First-principles data

We ran DFT-r2SCAN on the rhombohedral Zn₂In₂O₅ (112̄0) surface in R3m and found that its adsorption energy for CO bound to a cationic metal or metalloid centre is -0.36 eV.